Computed values

| Crystal | Case | Method | Remark | Result |
|---|---|---|---|---|
| clean alpha-Al2O3 (0001) | ordered monolayer of the phosphonic acid C12H27O3P (R-PO(OH)2 → RPO3H* + H*, R = dodecyl, H* on a surface anion), packing density 3.41 molecules/nm², 2 per supercell | r2SCAN+rVV10 on rev-vdW-DF2 geometries | not checked against measurements; protons moved, so the layer isn't quite the equation's product; includes a rearrangement of the surface | grafting energy per molecule from the vapour onto the ungrafted surface (favourable when negative) -4.72 eV |
| bare Cu(111) | ordered monolayer of the carboxylic acid C11H5F17O2 (R-COOH → RCOO* + ½ H2, R = 1H,1H,2H,2H-perfluorodecyl), 2.6 molecules per nm², 1 per cell | r2SCAN+rVV10 on rev-vdW-DF2 geometries | not checked against measurements | grafting energy per molecule from the vapour onto the ungrafted surface (favourable when negative) -1.38 eV; work function Φ of the uncoated substrate 4.97 eV |
| clean (-111) surface of monoclinic HfO2 | ordered monolayer of the sulfonic acid C6H6O3S (R-SO3H → RSO3* + H*, R = phenyl, H* on a surface anion), packing density 4.58 molecules/nm², 2 per supercell | r2SCAN+rVV10 on rev-vdW-DF2 geometries | not checked against measurements | grafting energy per molecule from the vapour onto the ungrafted surface (favourable when negative) -2.88 eV |